DFT results

We ran DFT (PBEsol) on AuSn4 (C2/c) and found that its density of states N(E) averaged over approximately EF ± 0.4 eV is 0.411 states/eV per atom.
When O substituting for F in K2PtF6 (P-3m1) (16.7% O) is calculated with HSE06@PBE, the calculated HOMO-LUMO gap is 2.225 eV, the total spin magnetic moment of the cell is 1 μB and the maximum local spin moment is 0.385 μB.
When the (11-20) In3AsSb2 surface (P-3m1) (6.2 Å thick layer) is calculated with SevenNet-0 (machine-learned potential), the surface energy per unit area is 0.38 J m⁻².
We ran r2SCAN meta-GGA on Pb3Se2Te (C2/c) and found that its minimum nearest-neighbour distance is 3.049 Å.
We ran DFT (PBE) on ordered Sc0.8Al0.2N (C2/m) and found that its volume is 10.9 A^3/atom.
We ran r2SCAN meta-GGA on Y2Ni2BiSb (R3m) and found that its mh* (harmonic average over directions) is 0.195 m_e.
When ordered Mg0.5Zn0.5S (R3m) is calculated with GLLB-SC, the calculated direct band gap is 4.249 eV.
When an isolated sheet of Janus SnSSe (P3m1) (1 ML) is calculated with PBE+D3 (remark: doubtful), the conduction band minimum below the vacuum level is 5.35 eV.
We ran DFT (PBE) on the (010) surface of Ga3Al3As3Bi2Sb (Cm) (19.2 Å film) and found that its mean distance to the closest neighbouring atom is 2.554 Å, its extent of the slab's atomic coordinates along the surface normal is 18.20 Å and its minimum nearest-neighbour distance is 2.479 Å.
When FeCoPt (Imm2) is calculated with SevenNet-0 (machine-learned potential), the volume is 12.9 A^3/atom.
When Ge3C (R3m) is calculated with DFT (PBE), the a is 3.664 Å, the c-axis length is 18.45 Å, the mass per unit volume is 5.339 g/cm^3, the mean distance to the closest neighbouring atom is 2.148 Å and the minimum nearest-neighbour distance is 2.015 Å.
When a vanadium dopant on an Y site in yttrium platinum antimonide (F-43m) (25% V-doped) is calculated with revPBE, the total spin magnetic moment of the cell is 1.985 μB and the maximum local spin moment is 1.917 μB.
When the (100) ZrTaIr2Si2 surface (Pmn21) (7.7 Å thick layer) is calculated with DFT-LDA, the density of states N(E) averaged over approximately EF ± 0.2 eV is 0.679 states/eV per atom.
We ran DFT (PBEsol) on a (001) film of BaSi (about 10 Å thick, with La for the outermost Ba) and found that its workfunction is 2.99 eV.
We ran SevenNet-l3i5 (machine-learned potential) on the (010) RbBSe3 surface (P21/c) (12.3 Å thick layer) and found that its surface energy per unit area is 0.06 J m⁻².
When a slab cut parallel to the (11-20) plane of arsenic (roughly 10 Å in thickness, outermost As sites occupied by P) is calculated with HSE06 hybrid DFT, the calculated Eg is 0.00 eV.